Computed values

We ran r2SCAN molecular dynamics on the O primary knock-on atom (PKA) in aluminum(III) oxide (corundum lattice, primary knock-on atom with 4 bonds to Al, 190-atom simulation cell at 0 K, initial velocity along [-0.77 -0.23 1 0.05], 53° off the direction of a bond partner, impact parameter 0.6 Å for the O atom 2.5 Å ahead, one run at a recoil energy of 24.8 eV) and found that its time of maximum potential energy is 53.6 fs, its displacement of the primary knock-on atom from its lattice site at maximum potential energy is 3.09 Å, its closest approach between any two aluminum atoms in the cell is 2.45 Å, its minimum Al–O distance reached in the cell is 1.46 Å and its closest approach between any two oxygen atoms in the cell is 1.31 Å. We ran r2SCAN molecular dynamics on the C primary knock-on atom (PKA) in carborundum [P6<sub>3</sub>mc] (polytype 4H, site: one of the inequivalent positions, coordination: 4 Si, cell: 192 atoms at 0 K, recoil direction: [-0.03 -0.97 1 0.8], angle to bonded-neighbor direction: 57°, impact parameter: 1.6 Å to Si lying 4.1 Å ahead, recoil energy: 22.6 eV, one run) and found that its time of maximum potential energy is 39.3 fs, its displacement of the primary knock-on atom from its lattice site at maximum potential energy is 3.83 Å, its closest approach between any two carbon atoms in the cell is 1.20 Å, its minimum C–Si distance reached in the cell is 1.57 Å and its closest approach between any two silicon atoms in the cell is 2.49 Å. When the O primary knock-on atom (PKA) in silicon(IV) oxide (alpha-quartz phase, 2 bonds to silicon, simulation cell of 180 atoms at 0 K, initial velocity roughly 3° from straight away from a bond partner, 43° from head-on to a bonded neighbour and 109° from c, Si atom 1.2 Å forward along the launch line and 1.1 Å off it, one run with recoil energy 18.8 eV) is calculated with r2SCAN molecular dynamics, the time of maximum potential energy is 44.1 fs, the displacement of the primary knock-on atom from its lattice site at maximum potential energy is 2.67 Å, the closest approach between any two oxygen atoms in the cell is 1.74 Å, the minimum O–Si distance reached in the cell is 1.29 Å and the closest approach between any two silicon atoms in the cell is 2.40 Å. We ran r2SCAN molecular dynamics on the Si primary knock-on atom (PKA) in elemental silicon [Fd-3m] (E<sub>PKA</sub> = 13.1 eV, single run, coordination 4 Si, 144-atom box, 0 K, recoil angle ≈3° to [111] and 3° to a PKA-to-neighbor bond vector, impact parameter b = 0.1 Å for Si 2.4 Å ahead) and found that its time of maximum potential energy is 101.9 fs, its displacement of the primary knock-on atom from its lattice site at maximum potential energy is 0.20 Å and its closest approach between any two silicon atoms in the cell is 1.65 Å.